First-principles data

Q: What does r2SCAN+rVV10//rev-vdW-DF2 give for the reaction cyclo[CCCHCH(O)CHCH]* → CCHCH(O)CHCHC* on Ru(10-15) (remark: not checked against measurements)?
A: The reaction energy at infinite separation of the adsorbed species is -0.15 eV.

Task: estimate the optB88-vdW//rev-vdW-DF2 result for OSiO(a) → SiO(a) + O(a) on the Mo(321) facet (remark: not checked against measurements).
Answer: reaction energy at infinite separation of the adsorbed species -0.81 eV